First-principles data

Task: estimate the M11-L result for BiZn₃Ca₃Sb₂H₃ (R3).
Answer: calculated smallest direct gap 1.962 eV

Q: What does DFT-LDA give for In₅P₃SO₂ (Pmm2)?
A: The volume is 24 Å³ per atom.

Task: estimate the DFT (r2SCAN) result for ordered InAs₀.₆Sb₀.₄ (R3m).
Answer: lowest optical phonon at the zone centre (negative if imaginary) 27.24 cm⁻¹

Task: estimate the vdW-DF-cx result for Co₂YP₂ (I4/mmm) (-2.4% (100) biaxial strain).
Answer: net magnetic moment 0.2 μB per atom

Task: estimate the DFT-LDA result for V₂TiTa₃N₆ (P6̄).
Answer: density of states within about 0.4 eV of the Fermi level 0.165 states/eV per atom

Task: estimate the HSE06+D3(BJ) result for Ga2SeS (P3m1) (+1% uniaxial strain along [1-100]).
Answer: volume 22 Å³ per atom

Task: estimate the DFT (r2SCAN) result for rock-salt scandium monoselenide (Fm3̄m) (+1.5% (110) biaxial strain).
Answer: density 4.965 g/cm³, mean distance to the nearest neighbour 2.735 Å, shortest distance from Se to its first shell of neighbours 2.735 Å, longest distance from Se to its first shell of neighbours 2.771 Å and strain normal to the (110) plane -1.146 %

Q: What does vdW-DF-cx give for ZnRb₂F₆ (Fm3̄m)?
A: The shear modulus (Hill average) is 7.09 GPa, the Young's modulus (Hill average) is 18.78 GPa, the elastic constant C11 is 25.39 GPa, the elastic constant C12 is 14.05 GPa, the elastic constant C44 is 8.23 GPa and the Poisson's ratio (Hill average) is 0.325.

Task: estimate the GW (G0W0@r2SCAN) result for HfAg₂LiNaS₄ (P4̄2m) (-1% (001) biaxial strain).
Answer: calculated band gap 3.0 eV

Task: estimate the hybrid DFT (HSE06) result for V₃Ta₂C₂N₃ (P6̄m2).
Answer: formation energy -0.8 eV per atom

Task: estimate the r2SCAN+D3(BJ)-ATM result for sodium (Im3̄m) (-1.5% (111) biaxial strain).
Answer: resistivity times mean free path, ρλ (in the basal plane) 13.78 10⁻¹⁶ Ω m², resistivity times mean free path, ρλ (along c) 13.81 10⁻¹⁶ Ω m² and mean in-plane stress, positive in tension -0.249 GPa

Q: What does DFT (r2SCAN) give for TaTiSi (P4/nmm)?
A: The density of states within about 0.2 eV of the Fermi level is 0.507 states/eV per atom.

Task: estimate the DFT (PBEsol) result for Ga₂HgPdLa (I4̄m2).
Answer: lowest optical phonon at the zone centre (negative if imaginary) 38.28 cm⁻¹

Q: What does hybrid DFT (HSE06) give for Nb7Pt (P4/mmm)?
A: The elastic constant C33 is 322.3 GPa, the elastic constant C44 is 66.62 GPa, the Poisson's ratio (Hill average) is 0.333, the longitudinal speed of sound in a polycrystal is 5.496 km/s, the transverse speed of sound in a polycrystal is 2.753 km/s and the elastic Debye temperature is 354.8 K.

Q: What does Stillinger-Weber (force field) give for ordered Cd₀.₂₅Zn₀.₇₅Te (P4̄m2)?
A: The volume is 30 Å³ per atom.

Task: estimate the MACE-MPA-0 (machine-learned potential) result for ordered Mg₀.₂₅Hg₀.₂₅Zn₀.₅S (R3m).
Answer: bulk modulus 59 GPa

Experiment gives unstrained CuInSe2 (I-42d) a thermal conductivity of 3.7 W/(m K) (298 K). Experiment gives unstrained CuInSe2 (chalcopyrite, I-42d) a thermal conductivity of 0.086 W/(cm K) and a thermal conductivity of 3.7 W/(m K) (300 K).
Q: What does PET-MAD-S 1.6 (machine-learned potential) give for chalcopyrite copper indium diselenide (uniaxially strained by +1.6% along [110])?
A: The mean lattice thermal conductivity at 300 K is 5.901 W/(m K), the lattice thermal conductivity across the c axis at 300 K is 5.811 W/(m K), the lattice thermal conductivity along the c axis at 300 K is 6.081 W/(m K) and the mean lattice thermal conductivity at 300 K with a single isotope of each element is 5.932 W/(m K).

Experiment gives unstrained PbSe (Fm-3m) a zone-centre TO phonon of 44 cm⁻¹ (300 K).
Task: estimate the rVV10 result for rock-salt lead selenide (Fm3̄m) (-1% (110) biaxial strain) (remark: without LO-TO splitting).
Answer: highest zone-center phonon frequency 55 cm⁻¹

Q: What does DFT (r2SCAN) give for ZnPd₄La (Cmmm) (-3% (100) biaxial strain)?
A: The density of states within about 0.2 eV of the Fermi level is 0.317 states/eV per atom, the energy relative to the unstrained cell is 21.92 meV/atom and the mean in-plane stress, positive in tension is -6.595 GPa.

Task: estimate the DFT (PBEsol) result for ordered Cd₀.₈Hg₀.₂S₀.₈Te₀.₂ (I4̄m2).
Answer: calculated band gap 0.2 eV

Task: estimate the DFT (r2SCAN) result for L12 Ir₃Hf.
Answer: density of states within about 0.2 eV of the Fermi level 0.663 states/eV per atom and mean Fermi velocity 5.067 10⁵ m/s

Q: What does DFT (PBEsol) give for GaAl₂W₆C₃ (Cm)?
A: The density of states within about 0.4 eV of the Fermi level is 0.606 states/eV per atom, the shear modulus (Hill average) is 99.24 GPa, the Young's modulus (Hill average) is 261.6 GPa, the highest zone-centre vibration of the computed cell is 725.5 cm⁻¹, the energy of mixing from W2GaC and W2AlC in the R3m structure is 3.118 meV/atom and the Poisson's ratio (Hill average) is 0.318.

Task: estimate the WC result for ZrSc₂S₄ (Cmmm).
Answer: formation energy -2.0 eV per atom

Q: What does PET-OMAD-S (machine-learned potential) give for Ga₂InNAs₂ (Imm2) (+2.25% shear, axes [100] and [001])?
A: The lowest optical phonon at the zone centre (negative if imaginary) is 55.98 cm⁻¹.

Q: What does r2SCAN+SOC give for Ag₄PdSc (F4̄3m)?
A: The density of states within about 0.2 eV of the Fermi level is 0.688 states/eV per atom.

Task: estimate the vdW-DF3-opt2 result for CdBe2S2Se (Imm2) (remark: doubtful).
Answer: hole mass (harmonic mean over directions) 0.761 m_e

Task: estimate the rev-vdW-DF2 result for RbK2NaI4 (P2/m).
Answer: volume 43 Å³ per atom

Q: What does DFT (r2SCAN) give for LuBaTe₂ (P4/mmm)?
A: The density is 6.724 g/cm³, the mean distance to the nearest neighbour is 3.260 Å, the lattice constant a is 4.636 Å, the lattice constant c is 6.521 Å and the mean distance from the Lu site to its 6 nearest neighbours is 3.272 Å.

Q: What does DFT (r2SCAN) give for ScLu₂Li₃S₆ (P3̄1m)?
A: The mean electron effective mass is 0.64 electron masses.

Q: What does rMS-RPBEl give for B3As2Sb (I-4m2)?
A: The volume is 15 Å³ per atom.

Q: What does DFT (r2SCAN) give for SrLuAgSe3 (C2/m)?
A: The formation energy is -1.7 eV per atom.

Task: estimate the PET-OMAD-S+D3(BJ) (machine-learned potential) result for AlAgMg₂S₄ (I4̄2m).
Answer: volume 21 Å³ per atom